First-principles data

Task: estimate the hybrid DFT (HSE06) result for Mn_Si in 4H-carborundum (4H polytype, charge 0, spin 3/2, on the hexagonal site of Si, about C3v symmetry, nucleus: Si with 4 C at 1.85 to 1.89 Å, 3.09 Å from the atom with the most spin, mean of 3 alike) (remark: may be spin-contaminated; the isotropic part lacks core polarization).
Answer: isotropic part of the ²⁹Si hyperfine tensor -3.07 MHz and ²⁹Si anisotropic hyperfine parameter b (with A∥ = a + 2b) -0.53 MHz

Task: estimate the r2SCAN + Boltzmann transport with a constant relaxation time result for lanthanum nickel borocarbide (I4/mmm) (cell and coordinates from the r²SCAN meta-GGA) (remark: this method missed its lab check on Hall coefficients for a constant mean free path; a component's sign depends on the scattering that is assumed).
Answer: ordinary low-field Hall coefficient RH for B ∥ a at 295 K (negative for electrons) -0.965 ×10⁻¹⁰ m³/C, normal Hall coefficient at 295 K in a weak magnetic field parallel to c (negative for n-type conduction) -0.342 ×10⁻¹⁰ m³/C and directional mean of the ordinary Hall coefficient for ωcτ ≪ 1 at 295 K (RH < 0 for electrons) -0.757 ×10⁻¹⁰ m³/C